Compound, System, Theory, Remark, Out-of-plane electric field in the film (negative if it opposes the polarization) [MV/cm]
wurtzite Al₀.₆₇Sc₀.₃₃N(0001) film sandwiched between Ti-terminated TiN(111) electrodes under short-circuit conditions, "8 cation planes thick, ordered alloy with zigzag chains of the rarer cation, rock-salt TiN strained to fit the film, abrupt single-domain model, with Sc in place of all the outermost cations at its top interface, polarized away from the top interface", PBEsol on r²SCAN+rVV10 geometries, "not checked against measurements; the electrode is strained by up to 5.6%; carriers spilled into the film in r2SCAN+rVV10, so barriers and fields reflect a pinned band edge, not the interface", 12.7
short-circuited W(110)/Pca2_1-Hf₀.₅Zr₀.₅O₂(001)/W(110) heterostructure, "8 cation planes thick, ordered alloy, bcc W strained to fit the film, abrupt single-domain model, polarization counted from cubic fluorite, with Zr in place of all the outermost cations at its top interface, polarized toward the top interface", r²SCAN+rVV10, not checked against measurements, 3.1